Simulation summary

At the rev-vdW-DF2//r²SCAN+rVV10 level, bis(2,4-dimethylpentadienyl)ruthenium adsorbed on a full inhibitor layer of (dimethylamino)trimethylsilane (bound by SiMe3(NMe2) → SiC5H14N* + ½ H2; 1.9 per nm²) on clean Ru(0001) surface (1.57 nm² cell) (remark: not checked against measurements) shows a molecular adsorption energy (negative if bound) of -0.60 eV.
According to r²SCAN+rVV10, HfCl4 adsorbed on a full inhibitor layer of phenol (bound by phenol + OH* → C6H5O* + H2O; 4.1 per nm²), less one molecule per cell, on amorphous SiO2 with 4.1 OH/nm² (1.45 nm² cell) (remark: not checked against measurements; one patch of a glass that a learned potential made; the slab has a lower form) has a molecular adsorption energy (negative if bound) of -0.63 eV.
At the r²SCAN+rVV10 level, tetrakis(dimethylamido)hafnium adsorbed on a full inhibitor layer of p-toluidine (bound by toluidine + OH* → C7H8N* + H2O; 4.2 per nm²), less one molecule per cell, on amorphous HfO2 with 6.7 OH per nm² (1.19 nm² cell) (remark: not checked against measurements; one patch of a glass that a learned potential made) shows a molecular adsorption energy (negative if bound) of -0.95 eV.
According to r²SCAN+rVV10, (cyclopentadienyl)tris(dimethylamido)hafnium adsorbed on a full inhibitor layer of (dimethylamino)dimethyl(octyl)silane (bound by SiMe2(nOct)(NMe2) → SiC11H26N* + CH3*; 1.3 per nm²) on clean W(110) surface (1.48 nm² cell) (remark: not checked against measurements) has a molecular adsorption energy (negative if bound) of -0.96 eV.